Calculated properties

compound; case; method; remark; on-site magnetic moment of W in the +1 charge state, integrated over the PAW sphere [μB]; on-site magnetic moment of W in the 0 charge state, integrated over the PAW sphere [μB]; on-site magnetic moment of W in the -1 charge state, integrated over the PAW sphere [μB]
magnesium aluminate spinel; substitutional W on the Al site (WAl); r2SCAN; the spin is unsure; 1.70; 2.52; 1.69